First-principles data

[rev-vdW-DF2] adsorbed F atom on C-precovered Mo(110), C precoverage 11.6 × 10¹⁴ cm⁻², 1.12 nm² cell (remark: the surface itself rearranges; the layer rearranges into a lower form than its reference; the search may have missed a lower arrangement of the layer; may include a further rebuilding of the surface): d(F_ads–Mo_surf), shortest = 1.88 Å